DFT results

| crystal | system | theory | remark | result |
|---|---|---|---|---|
| α-cristobalite SiO2(101) surface with 4.9 single silanol groups/nm² | reaction Al-O-H* + LaCp3 → Al-O-La(C5H5)2* + CpH (next cycle's ligand exchange; following O-H* + AlMe3 → O-AlMe2* + CH4 and then O-AlMe2* + H2O → O-AlMe(OH)* + CH4 and then O-AlMe(OH)* + H2O → O-Al(OH)2* + CH4; the grafted Al is bonded to one O and one OH of the surface), A_cell = 1.63 nm² | RPBE//r2SCAN+rVV10 | r2SCAN+rVV10 missed its lab check on barriers; the reference surface relaxed to a lower form; the starting fragment isn't quite the equation's | activation barrier (from the adsorbed state) 0.43 eV; transition-state energy (relative to the separated reactants) 0.45 eV; reverse barrier (from the adsorbed products) 0.70 eV; overall barrier (largest rise from any state to a later one, desorption included) 0.45 eV |
| (110) surface of germanium with one F atop every top-layer Ge atom | etch step (*Ge)GeF3 + H(g) → *Ge• + GeHF3(g) (H• breaking the last Ge-Ge back bond; once the site has reacted with 2 F2), 1.36 nm² slab cell | r2SCAN+rVV10 | this method missed its lab check on barriers; a barrierless path may exist; semilocal DFT tends to lower or remove radicals' barriers | activation barrier (from the adsorbed state) 0.41 eV; transition-state energy (relative to the separated reactants) 0.36 eV |